Simulation summary

| Compound | Space group | Theory | Result | lab value |
|---|---|---|---|---|
| ordered KBr₀.₅Cl₀.₅ | R3̄m, rhombohedral | r2SCAN+rVV10 | density 2.47 g/cm³; energy above competing phases 3 meV/atom; cohesive energy 3.29 eV/atom | - |
| Ga2BiTe | P4/mmm | DFT-PBEsol | density 7.90 g/cm³; energy above competing phases 104 meV/atom; states at Fermi level 0.41 per eV per atom | - |
| ZrPbO₃ | Amm2, orthorhombic | r2SCAN+rVV10 | density 7.92 g/cm³; energy above competing phases 37 meV/atom; cohesive energy 6.28 eV/atom | ZrPbO3 (Pbam): density = 8.3 g/cm³ |
| Re3Se4Cl | P-1 | r2SCAN+rVV10 | density 8.49 g/cm³; energy above competing phases -35 meV/atom; cohesive energy 5.09 eV/atom | - |
| Cu₂RbSb₂ | C2/m, monoclinic | r2SCAN+rVV10 | density 5.96 g/cm³; cohesive energy 3.15 eV/atom; states at Fermi level 0.27 per eV per atom | - |
| Nb₅Se₂S₂ | C2/m, monoclinic | DFT (r2SCAN) | density 7.02 g/cm³; energy above competing phases 17 meV/atom; cohesive energy 5.71 eV/atom; states at Fermi level 0.52 per eV per atom | - |
| Ni₃Mo₂O₁₁Te | C2/m, monoclinic | r2SCAN+U | density 5.40 g/cm³; energy above competing phases -4 meV/atom | - |
| ordered Cu₂Mg₀.₀₆₂₅Hg₀.₉₃₇₅O₄ | I4̄, tetragonal | DFT-PBEsol | density 8.28 g/cm³; energy above competing phases 6 meV/atom | - |
| ZnCu₂SiTe₂S₂ | C2, monoclinic | r2SCAN+rVV10 | density 5.19 g/cm³; energy above competing phases 50 meV/atom; cohesive energy 3.64 eV/atom | - |
| Sn₈Cd₃Be₄AuP₁₆ | I4̄, tetragonal | DFT (r2SCAN) | density 4.69 g/cm³; energy above competing phases 52 meV/atom; cohesive energy 3.37 eV/atom; states at Fermi level 0.13 per eV per atom | - |
| InPtMg | Pnma, orthorhombic | r2SCAN+rVV10 | density 9.98 g/cm³; energy above competing phases 34 meV/atom; cohesive energy 4.16 eV/atom; states at Fermi level 0.31 per eV per atom | - |
| CaNi4Sn2 | I4/mcm | DFT (r2SCAN) | density 7.48 g/cm³; energy above competing phases -20 meV/atom; cohesive energy 4.18 eV/atom; states at Fermi level 0.57 per eV per atom | - |
| Ca2Ge3O8 | C2/m | DFT (r2SCAN) | density 4.68 g/cm³; energy above competing phases 18 meV/atom; cohesive energy 5.33 eV/atom | - |
| Rh₃TiMg₂ | Cmmm, orthorhombic | DFT (r2SCAN) | density 7.67 g/cm³; energy above competing phases -17 meV/atom; cohesive energy 4.83 eV/atom; states at Fermi level 0.32 per eV per atom | - |
| In₂Na₂SiS₆ | Cc, monoclinic | DFT (r2SCAN) | density 2.97 g/cm³; energy above competing phases -17 meV/atom; cohesive energy 3.70 eV/atom | density = 3.065 g/cm³ (monoclinic, single crystal, X-ray density) |
| In₂IrLa | Cmcm, orthorhombic | DFT (r2SCAN) | density 9.96 g/cm³; cohesive energy 4.66 eV/atom; states at Fermi level 0.46 per eV per atom | - |